- ordered Ga₀.₂Al₀.₈N (space group Cm, no. 8), neutral V_N defect (site 2 of 5), 50-atom cell, from the pure elements: MACE-MPA-0 (machine-learned potential) formation energy E_f 4.0 eV
- Ag₃AsSe₄ (space group P4̄3m, no. 215), neutral Ag_Se defect, 32-atom cell: r2SCAN average outward movement of the atoms coordinating the defect site 0.260 Å, maximum host-atom displacement 0.409 Å
- (100)-oriented YPt₂Cu surface (space group I4/mmm, no. 139), 6.1 Å film: HSE03 work function Φ 3.7 eV
- PdPS (space group Pbcn, no. 60), Sb_S defect, 1 in 16: LDA computed gap between the highest occupied and lowest unoccupied levels 0.000 eV
- Cr4GeC2As (space group P-6m2): PBEsol (remark: doubtful) magnetization M 0.0 μ_B/atom
- Na3AgAu2C6 (space group C2/m): PBEsol mean atomic volume 18 Å³/atom
- Mn₃Fe₅ (space group R3̄m, no. 166): PET-OMat-S (machine-learned potential) (remark: not the ground state) B0 28 GPa
- (010)-oriented ordered AlP₀.₆As₀.₄ surface (space group Cm, no. 8), 5.9 Å film: r2SCAN E_surf 1.0 J m⁻²
- cinnabar (HgS) (space group P3221): HSE06+D3 cell parameter a 4.280 Å, c-axis lattice parameter 9.620 Å; vs lab value: a = 4.146, c = 9.497 Å (cinnabar)
- Zr₂TiRh₃ (space group Immm, no. 71): PET-OMat-S (machine-learned potential) B0 165 GPa
- ordered GaAs₀.₆₂₅Sb₀.₃₇₅ (space group P4̄, no. 81), neutral Ga_Sb defect (site 1 of 2), 32-atom cell: HSE06 computed largest energy gap near the Fermi level 0.525 eV, computed gap between the highest occupied and lowest unoccupied levels 0.000 eV
- Hf₃RhS₆ (space group R3̄, no. 148): PBEsol (remark: without LO-TO splitting) top zone-centre optical mode 370 cm-1